DFT results

According to SG4, Pt10RhIr (space group I4/mmm) has an electronic density of states near the Fermi level (within about 0.4 eV) of 1.459 states/eV per atom.
According to DFT-PBEsol, La2NbAsO8 (space group I-4m2) has a static dielectric constant κ of 11.9.
At the DFT-PBEsol level, ScAlRh2 (space group Immm) shows a computed band gap of 0.00 eV.
According to DFT (LDA), MgCaSe2 (space group R-3m) has a CBM effective mass of 0.40 m_0.
According to TM, rocksaline MoMgN2 ([0001] axis strained uniaxially by +1%) has a strain energy of 1.433 meV per atom and a longitudinal stress in uniaxial tension (+) or compression (−) of 5.004 GPa.
According to MACE-MPA-0 (machine-learned potential), LaInTe2 (space group R3m) has a lowest zone-center optical phonon frequency (negative if imaginary) of 37.28 1/cm.
At the MACE-MPA-0 (machine-learned potential) level, TlGaCu2S4 (space group I-42m) shows a mean atomic volume of 21.0 A^3/atom.
At the hybrid DFT (HSE06) level, Zn3Be2Se3TeS (space group Cm) shows a computed E_g (direct) of 2.985 eV.
According to HSE06+D3(BJ), Hf2TaSe3Te3 (space group P3m1) (-4.5% biaxial strain in the (0001) plane) has a computed band gap of 0.00 eV.
At the hybrid DFT (HSE06) level, Ga4N2AsSb (space group P3m1) shows an electronic density of states near the Fermi level (within about 0.2 eV) of 0.192 states/eV per atom.
At the hybrid DFT (HSE06) level, CuInBi (space group P63mc) shows a computed band gap of 0.00 eV.
According to DFT (LDA), Al2Ga2As3Sb (space group Fmm2) has a mean atomic volume of 23.6 A^3/atom.
According to DFT (r2SCAN), In2ZnSc (space group P4/mmm) has a phonon contribution to the basal-plane electrical resistivity at room temperature of 10.15 μΩ-cm, a phonon resistivity ρ_ph parallel to c at room temperature of 10.34 μΩ-cm, a dimensionless electron–phonon coupling λ_el-ph of 0.238 and an electron mean free path (EMFP) at room temperature of 16.09 nm.
At the SevenNet-0 (machine-learned potential) level, V2TaTiGe2 (space group P4mm) shows a polycrystalline shear modulus in the Voigt-Reuss-Hill approximation of 26.00 GPa, an isotropic Young's modulus in the Voigt–Reuss–Hill (VRH) scheme of 73.98 GPa, an elastic stiffness coefficient c11 of 163.3 GPa, an elastic stiffness coefficient c12 of 160.2 GPa, an elastic stiffness coefficient c13 of 136.9 GPa and an elastic stiffness coefficient c33 of 252.0 GPa.
According to optB88-vdW, cubic Laves phase Ir2La has a computed band gap of 0.00 eV. As measured, it has a band gap of 0 eV (a metal, no gap).
At the DFT (LDA) level, PbSnGeSi (space group I212121) shows an electronic density of states near the Fermi level (within about 0.4 eV) of 0.151 states/eV per atom.